Simulation summary

Formula & Case & Theory & Remark & ΔE relative to the polar state [meV per 10-atom cell] \\
\hline
a CuInP2S6-type monolayer of CuLaP2S6 & in a form with the mobile ion in the middle plane, moved towards the phosphorus, on the polar form's lattice & r²SCAN & not checked against measurements & 246.11 \\